## scheelite-type barium molybdate, Si$_{O}$ center, 1/16 substitution
hybrid DFT (HSE06) results
ΔE$_{sub}$: 7.01 eV

## ZrAgAl in P$\bar{6}$m2, (11$\bar{2}$0) slab, 6.7 Å thin film
hybrid DFT (HSE06) results
vacuum work function: 4.22 eV

## Cs$_{2}$SrCdCl$_{6}$ in Fm$\bar{3}$m, neutral v$_{Cs}$ center, pure-element reservoirs, 30-atom supercell
DFT (r2SCAN) results
formation energy E$_{f}$: 6.16 eV

## Ba$_{2}$AgIn$_{7}$ in P$\bar{4}$m2, neutral v$_{In}$ center (site 3 of 5), calculated in a cell of 30 atoms
rev-vdW-DF2 results
electronic DOS in a window of about ±0.4 eV centered on the Fermi energy: 0.405 states/eV per atom

## TaNiAl$_{2}$ in P4/mmm, (110) slab, 6.0 Å thin film
r²SCAN+rVV10 results
electronic DOS in a window of about ±0.2 eV centered on the Fermi energy: 0.612 states/eV per atom

## eulytine (bismuth orthosilicate), Zn$_{Si}$ center, 1/6 substitution
DFT (PBEsol) results
cell spin magnetic moment: 1.998 μ_B
largest local spin magnetic moment μ$_{spin}$: 0.148 μ_B

## MoCoGa in F$\bar{4}$3m, Mn$_{Co}$ center, 1/8 substitution
DFT (r2SCAN) results
remark: doubtful: the moment doesn't fit the electron count, so bands are partly filled on this k-mesh
cell spin magnetic moment: 0.888 μ_B
largest local spin magnetic moment μ$_{spin}$: 1.160 μ_B

## Sc8Te3Se9 in C2
MACE-MPA-0 (machine-learned potential) results
mean atomic volume: 26.0 A^3/atom